Simulation summary

Formula  Symmetry  System  Functional  Result
Pt2CoNi2Al5  #12  under uniaxial strain of -0.8% in the [010] direction  DFT-PBEsol  first-shell Al bond distance (max.) 3.138 Å; average Poisson strain 0.314 %
Mg2GaAl3O8  Cm  +0.75% uniaxial strain along [010]  DFT-PBEsol  first-shell Al bond distance (max.) 2.035 Å; average Poisson strain -0.272 %
La2LuAl3O9  #65  at 1.5 GPa  DFT (r2SCAN)  first-shell Al bond distance (max.) 1.890 Å; ΔV/V -0.683 %
In2AlP2As  #8  under uniaxial strain of +1% in the [010] direction  DFT-PBEsol  first-shell Al bond distance (max.) 2.453 Å; average Poisson strain -0.280 %
AlB7N8  Imm2  at 2 GPa  PBE+D3(BJ)  first-shell Al bond distance (max.) 1.636 Å; ΔV/V -5.205 %
ordered In0.5Ga0.25Al0.25Sb  #25  under uniaxial strain of +3% in the [010] direction  DFT (r2SCAN)  first-shell Al bond distance (max.) 2.729 Å; average Poisson strain -0.776 %
La2InAl2Sb  #44  -2% (001) biaxial strain  DFT-PBEsol  first-shell Al bond distance (max.) 2.640 Å; lattice strain perpendicular to the (001) planes 1.605 %
ordered AlP0.25As0.75  #25  +1.5% (001) biaxial strain  DFT (r2SCAN)  first-shell Al bond distance (max.) 2.477 Å; lattice strain perpendicular to the (001) planes -1.464 %
La2YAl3O9  Cmmm  -  DFT-PBEsol  first-shell Al bond distance (max.) 1.886 Å
GaAl2N3  Cm  -1.5% biaxial strain in the (010) plane  DFT-PBEsol  first-shell Al bond distance (max.) 1.893 Å; lattice strain perpendicular to the (010) planes 1.040 %
Ru4IrCu3Al6  Amm2  +1% biaxial strain in the (001) plane  DFT (r2SCAN)  first-shell Al bond distance (max.) 3.203 Å; lattice strain perpendicular to the (001) planes -0.757 %
MoAlB MAB phase  -  at 10 GPa  DFT (r2SCAN)  first-shell Al bond distance (max.) 2.275 Å; ΔV/V -3.999 %